Simulation summary

Task: estimate the DFT-LDA result for tetragonal W₂IrPt (space group P4/mmm, no. 123).
Answer: mean density of states in a window of roughly ±0.2 eV centred on EF 0.583 states/eV per atom and ⟨vF⟩ 5.003 10⁵ m/s

Task: estimate the DFT (PBEsol) result for the (110) tetragonal YZr₄Ru₅ surface (space group P4/mmm, no. 123) (film thickness 9.2 Å).
Answer: mean density of states in a window of roughly ±0.2 eV centred on EF 0.901 states/eV per atom

Task: estimate the HSE06 hybrid DFT result for the (10-11) rhombohedral Ag₂Cu₂In surface (space group R-3m, no. 166) (film thickness 5.0 Å).
Answer: mean density of states in a window of roughly ±0.2 eV centred on EF 0.296 states/eV per atom

Task: estimate the r2SCAN meta-GGA result for tetragonal HfTiSi (space group P4/nmm, no. 129).
Answer: mean density of states in a window of roughly ±0.2 eV centred on EF 0.778 states/eV per atom

Q: What does r2SCAN meta-GGA give for the (001) surface of YCu4As2 (space group P42/mnm) (9.7 Å film)?
A: The mean density of states in a window of roughly ±0.2 eV centred on EF is 0.337 states/eV per atom.

Task: estimate the WC result for the (110) tetragonal Mg₂Rh surface (space group I4/mmm, no. 139) (film thickness 4.5 Å).
Answer: mean density of states in a window of roughly ±0.2 eV centred on EF 0.714 states/eV per atom

Q: What does N12 give for the (10-10) surface of Hf3Co2Au3 (space group P-62m) (6.0 Å film)?
A: The mean density of states in a window of roughly ±0.2 eV centred on EF is 0.692 states/eV per atom.

Task: estimate the r2SCAN meta-GGA result for the (110) orthorhombic Fe₄PtNi surface (space group Pmmm, no. 47) (film thickness 6.2 Å) (remark: doubtful).
Answer: mean density of states in a window of roughly ±0.2 eV centred on EF 0.757 states/eV per atom, spin polarization near the Fermi level -62.61 % and maximum site-projected spin moment 3.242 μ_B

Task: estimate the rev-vdW-DF2 result for a freestanding sheet of monoclinic HfTaTi₂Se₈ (space group C2/m, no. 12) (thickness 1 layer).
Answer: mean density of states in a window of roughly ±0.2 eV centred on EF 0.426 states/eV per atom

Task: estimate the HSE06 hybrid DFT result for the (11-20) hexagonal LaPdSi surface (space group P6₃/mmc, no. 194) (film thickness 8.4 Å).
Answer: mean density of states in a window of roughly ±0.2 eV centred on EF 0.759 states/eV per atom

Task: estimate the TM result for the (100) orthorhombic Cr₂NiB₂ surface (space group Immm, no. 71) (film thickness 10.6 Å).
Answer: mean density of states in a window of roughly ±0.2 eV centred on EF 0.742 states/eV per atom

Task: estimate the LDA+SOC result for the (001) surface of UMoC2 (space group Pnma) (5.5 Å film).
Answer: mean density of states in a window of roughly ±0.2 eV centred on EF 1.474 states/eV per atom